Crystal; Symmetry; Functional; Conduction-band effective mass [m_0]; experiment
cadmium monoxide (CdO); P3m1; r2SCAN; 0.06; CdO (Fm-3m): electron mass = 0.3 m_e